Calculated properties

crystal	symmetry	case	functional	theoretical minimum direct energy gap [eV]
SiGe	R-3m	-	HSE06	1.224
InSe (indium monoselenide)	-	free-standing 2D crystal	HSEsol	2.568
Li2ZrWO6	No. 146	-	PBE0@PBE	5.851
NaMgF3	Pnma	+4.5% uniaxial strain along [100]	PBE	6.865